DFT results

1. SrPdGa6 in P4/mmm: r2SCAN meta-GGA density of states at the Fermi level 0.26 per eV per atom
2. Ba2Pd6PtGe in C2/m: r2SCAN meta-GGA CIE L* 78, a* (CIELAB colour) 0.00, CIELAB b* 1, chroma C* 1